First-principles data

Zr3GeO8 [Pmmm, No. 47] | BEEF-vdW | transverse elastic wave velocity in the polycrystal: 4.152 km s⁻¹ | ΘD (elastic): 595.2 K
Sc6Sn2SiTe3 [C2/m, No. 12] | PET-OMAD-S (machine-learned potential) | transverse elastic wave velocity in the polycrystal: 2.631 km s⁻¹ | ΘD (elastic): 302.8 K
Li2MgI4 [Cmmm, No. 65] | DFT (PBEsol) | transverse elastic wave velocity in the polycrystal: 1.651 km s⁻¹ | ΘD (elastic): 176.3 K
Sr2TiGaN [P4/mmm, No. 123] | DFT (PBEsol) | transverse elastic wave velocity in the polycrystal: 2.965 km s⁻¹ | ΘD (elastic): 344.9 K
LaY5Sc2O12 [P1, No. 1] | DFT (PBEsol) | transverse elastic wave velocity in the polycrystal: 3.490 km s⁻¹ | ΘD (elastic): 480.3 K
In2Al5As5P2 [R3m, No. 160] | DFT (PBEsol) | transverse elastic wave velocity in the polycrystal: 3.009 km s⁻¹ | ΘD (elastic): 348.3 K
NaLiNi2O4 [P-1] | PET-OMat-S (machine-learned potential) | transverse elastic wave velocity in the polycrystal: 3.941 km s⁻¹ | ΘD (elastic): 613.5 K
ZnBr3 [C2, No. 5] | HSE12 | transverse elastic wave velocity in the polycrystal: 0.981 km s⁻¹ | ΘD (elastic): 96.99 K
ordered Mg0.5Cd0.25Zn0.25Se0.25S0.75 [Cm, No. 8] | DFT (PBEsol) | transverse elastic wave velocity in the polycrystal: 2.305 km s⁻¹ | ΘD (elastic): 271.3 K
K3RbBeP2 [R3m] | DFT (PBEsol) | transverse elastic wave velocity in the polycrystal: 2.099 km s⁻¹ | ΘD (elastic): 219.2 K
BaPt2Au3 [Cmmm] | PET-OMat-S (machine-learned potential) | transverse elastic wave velocity in the polycrystal: 1.675 km s⁻¹ | ΘD (elastic): 201.0 K
GeSi5 [Cmc21, No. 36] | r2SCAN meta-GGA | transverse elastic wave velocity in the polycrystal: 4.399 km s⁻¹ | ΘD (elastic): 518.0 K
Sn2SSeTe2 [C2] | DFT (PBEsol) | transverse elastic wave velocity in the polycrystal: 1.489 km s⁻¹ | ΘD (elastic): 158.5 K
ordered Sr0.5Ca0.5BiO3 [R3, No. 146] | N12 | transverse elastic wave velocity in the polycrystal: 2.486 km s⁻¹ | ΘD (elastic): 333.7 K
Ag2In2TeSe3 [C2] | SevenNet-0 (machine-learned potential) | transverse elastic wave velocity in the polycrystal: 1.304 km s⁻¹ | ΘD (elastic): 140.4 K
Nb4V2CuAu3 [Amm2, No. 38] | PET-OMAD-S (machine-learned potential) | transverse elastic wave velocity in the polycrystal: 2.024 km s⁻¹ | ΘD (elastic): 270.5 K
Zn2As3Br [C2/c, No. 15] | DFT (PBEsol) | transverse elastic wave velocity in the polycrystal: 2.272 km s⁻¹ | ΘD (elastic): 268.0 K
LaY3P4 [Pm-3m, No. 221] | PET-OMAD-S (machine-learned potential) | transverse elastic wave velocity in the polycrystal: 3.068 km s⁻¹ | ΘD (elastic): 356.1 K
Be2SbN3 [Cmc21] | r2SCAN meta-GGA | transverse elastic wave velocity in the polycrystal: 4.878 km s⁻¹ | ΘD (elastic): 752.7 K
AgAlSiTeSe3 [P1, No. 1] | DFT (PBEsol) | transverse elastic wave velocity in the polycrystal: 1.999 km s⁻¹ | ΘD (elastic): 225.7 K
GeSi13 [R3m, No. 160] | DFT (PBEsol) | transverse elastic wave velocity in the polycrystal: 4.869 km s⁻¹ | ΘD (elastic): 589.3 K
InAl2As2Sb [Cm, No. 8] | MACE-MPA-0 (machine-learned potential) | transverse elastic wave velocity in the polycrystal: 2.332 km s⁻¹ | ΘD (elastic): 258.2 K
ordered Rb2PdSe0.5S1.5 [Cm, No. 8] | DFT (PBEsol) | transverse elastic wave velocity in the polycrystal: 1.896 km s⁻¹ | ΘD (elastic): 211.6 K
AlV3O6 [R3, No. 146] | DFT (PBEsol) (remark: not the ground state) | transverse elastic wave velocity in the polycrystal: 3.436 km s⁻¹ | ΘD (elastic): 523.8 K